Calculated properties

When Ge1 Ni1 Pd1 (space group P3m1) is calculated with MACE-MPA-0 (machine-learned potential), the frequency of the lowest Γ-point optical mode (negative values denote imaginary frequencies) is 84.26 cm^-1. We ran BLYP on N2 Sr1 Zr1 (space group R$\bar{3}$m) (-1.6% biaxial strain parallel to (0001)) and found that its frequency of the lowest Γ-point optical mode (negative values denote imaginary frequencies) is 58.77 cm^-1.